Within evGW0 from r2SCAN, Be1 Cd1 P4 Sn2 [I-4] is found to have a minimum vertical QP gap in eigenvalue-only self-consistent GW with fixed W (evGW0) of 1.72 eV.
Al1 Fe3 Si2 [P4/mmm] was studied in r²SCAN, where its ρ_calc equals 6.58 g/cm3, its E_hull (compound itself excluded from the hull) equals 18 meV atom⁻¹, its E_coh equals 4.76 eV atom⁻¹ and its Fermi-level density of states equals 0.51 per eV per atom.
Within r²SCAN, CuSi15B8P8 [C2] is found to have a magnetic moment per atom of 0.00 Bohr magnetons per atom.
Within HSE, F3 Mo1 [R-3c] is found to have a calculated direct gap E_g^dir of 4.11 eV.
Within r2SCAN+rVV10, Ac3AlSe6 [Cmc21] is found to have a calculated VBM–CBM gap of 2.40 eV.
Nb3Sb2Te5 [I-43m] was studied in r2SCAN+rVV10, where its enthalpy of formation equals -0.50 eV atom⁻¹.
Mo1 O6 Y2 [C2/c] was studied in r²SCAN, where its self-trapping energy of the hole polaron equals 0.55 eV and its self-trapped hole level depth equals 1.62 eV.
La4 Mg1 O13 Si3 [P63] was studied in the study of doping limits (r2SCAN, against HSE06's band edges), where its p-type doping limit relative to the valence band maximum equals 2.70 eV and its E_CBM − E_pin for n-type doping equals 1.15 eV.
Within r²SCAN, a neutral Ga vacancy in C1 Ga1 Ti1 V1 [P63mc] is found to have a net moment change per monovacancy (ΔM_vac) of 0.80 Bohr magnetons.
Within r²SCAN, a (100)-oriented surface of γ-Nb4N3 [I4/mmm] is found to have a surface energy σ of 1.76 J/m2.
Within r2SCAN+rVV10, Cu2 Se2 Sn1 Te2 Zn1 [P1] is found to have a bulk modulus B of 60 GPa.
Within r²SCAN, Zr22InSb [P-6m2] (no spin) is found to have an average volume per atom of 23.1 Å^3/atom.
cadmium thiogallate (CdGa2S4) was studied in r2SCAN+rVV10, where its magnetic moment per atom equals 0.00 Bohr magnetons per atom.
Within HSE06+TS (on r2SCAN+rVV10's structures), MgAl2Se4 [R-3m] (scheme: MBD-FI, parts: layers) is found to have an exfoliation energy from HSE06 with the Tkatchenko–Scheffler correction of 19.8 meV/Å².
Within r²SCAN, Cl at an interstitial site in Hf3 Mg1 N4 [Pm-3m] is found to have a V(host + one Cl atom) − V(host) of 23.6 Å³ and a change in total magnetization of the cell upon insertion of one Cl atom of 0.00 Bohr magnetons.
Within r²SCAN, Au3 Ba1 Si1 [I4mm] is found to have a ρ_calc of 11.09 g/cm3, an E_hull (compound itself excluded from the hull) of 26 meV atom⁻¹, an E_coh of 3.98 eV atom⁻¹ and a Fermi-level density of states of 0.44 per eV per atom.